Computed values

(110)-oriented CsCl-type LuRh surface; r²SCAN+rVV10; surface energy γ 1.9 J/m^2